With DFT (PBE), we obtain for a sheet of Mo2S3Se (remark: doubtful) a valence band maximum below the vacuum level of 6.00 eV.

Calculations on a sheet of PbO with WC yield a valence band maximum below the vacuum level of 4.83 eV.

Calculations on a two-dimensional crystal of SnAsSe3 (+1.2% uniaxial strain in its plane, at right angles to a shortest lattice vector) with DFT (PBEsol) yield a valence band maximum below the vacuum level of 5.15 eV.

With hybrid DFT (HSE06), we obtain for a two-dimensional crystal of TiS2 (on the lattice of SnS2) a valence band maximum below the vacuum level of 6.95 eV.